First-principles data

## monoclinic TaMo5 (space group No. 10)
DFT-PBEsol results
average distance from the Ta site to its 8 nearest neighbors: 2.748 Å

## monoclinic WMo2TaTe8 (space group No. 6)
PBE+D3(BJ) results
average distance from the Ta site to its 8 nearest neighbors: 2.821 Å